Calculated properties

With r2SCAN, we obtain for Ba2SrRuO6 (I4/m) (-1.5% biaxial strain in the (001) plane, other dimensions held) (remark: not the ground state; without LO-TO splitting) a maximum zone-center phonon frequency (no LO-TO splitting) of 758 1/cm. With PET-OMAD-S+D3(BJ) (machine-learned potential), we obtain for CuScS2 (No. 122) (remark: without LO-TO splitting) a maximum zone-center phonon frequency (no LO-TO splitting) of 379 1/cm. With PBEsol, we obtain for B11 TiCu (ε_biax = +3% in the (110) plane) (remark: without LO-TO splitting) a maximum zone-center phonon frequency (no LO-TO splitting) of 294 1/cm. Calculations on WRuCu2 (No. 119) with r2SCAN (remark: without LO-TO splitting) yield a maximum zone-center phonon frequency (no LO-TO splitting) of 244 1/cm.